DFT results

Within PBEsol, with HSE06's band energies, zinc-blende BeS (F-43m) (carriers: holes, level: full, length: 16, thickness: 5, oxide: 1, gates: 2, supply: 0.7, off: -8) is found to have a pFET subthreshold swing of 66 mV per decade, a PMOS DIBL of 32 mV/V and a channel hole mobility in the transport direction of 141 cm² V⁻¹ s⁻¹.